Formula	Symmetry	Theory	Result	experiment
orthorhombic Sr2HfNbO6	Pmmm, #47	MACE-MPA-0 (machine-learned potential)	modulus of rigidity (Hill average) 82.76 GPa; E_Hill 212.2 GPa; VRH Poisson's ratio 0.282; isotropic aggregate V_P 6.490 km s⁻¹; polycrystalline transverse sound velocity 3.577 km s⁻¹; Debye temperature (elastic) 493.3 K	-
TiHfSi4	F222	PET-OMAD-S (machine-learned potential)	modulus of rigidity (Hill average) 90.99 GPa; E_Hill 222.5 GPa	-
SrSi2-type BaSi2	-	DFT-r2SCAN	modulus of rigidity (Hill average) 38.72 GPa; E_Hill 94.76 GPa; elastic stiffness constant C11 94.82 GPa; elastic stiffness constant C12 38.37 GPa; elastic stiffness constant C44 47.85 GPa	-
cinnabar-type CdTe	P3121	PET-OMat-S (machine-learned potential)	modulus of rigidity (Hill average) 14.89 GPa; E_Hill 39.65 GPa; ΔE relative to the WZ phase 97.30 meV atom⁻¹; VRH Poisson's ratio 0.331; isotropic aggregate V_P 3.094 km s⁻¹; polycrystalline transverse sound velocity 1.554 km s⁻¹	CdTe (F-43m): shear modulus = 13.9 GPa (polycrystal); CdTe (zincblende, F-43m): Young's modulus = 37 GPa, Poisson's ratio = 0.41, longitudinal speed of sound = 3.35 km/s, transverse speed of sound = 1.7 km/s (300 K)